- ThGaSi in P-4m2: DFT (r2SCAN) magnetic moment per atom 0.00 Bohr magnetons per atom
- GeSe2S in Pna21: DFT (r2SCAN) magnetic moment per atom 0.00 Bohr magnetons per atom
- Sc3HO2S2 in P3m1: r2SCAN+rVV10 magnetic moment per atom 0.00 Bohr magnetons per atom
- dicobalt trioxide in Pbcn: DFT (r2SCAN) magnetic moment per atom 0.00 Bohr magnetons per atom
- Mg3InN3 in P41: DFT (r2SCAN) magnetic moment per atom 0.00 Bohr magnetons per atom
- CuMoF5 in P-1: r2SCAN+U magnetic moment per atom 0.29 Bohr magnetons per atom
- Sr2ZnSiS5 in P21/c: DFT (r2SCAN) magnetic moment per atom 0.00 Bohr magnetons per atom
- ScZrPt2GeAs in P21/m: r2SCAN+D4 magnetic moment per atom 0.00 Bohr magnetons per atom
- Pb2Au4O8(O2) in C2/m: r2SCAN+rVV10 magnetic moment per atom 0.00 Bohr magnetons per atom
- InRuO4 in P21212: DFT (r2SCAN) magnetic moment per atom 0.00 Bohr magnetons per atom
- Cs2KNiF6 in I4/mmm: r2SCAN+U (remark: the magnetic order is undecided) magnetic moment per atom 0.10 Bohr magnetons per atom
- TaNb2O5 in P1: DFT (r2SCAN) magnetic moment per atom 0.00 Bohr magnetons per atom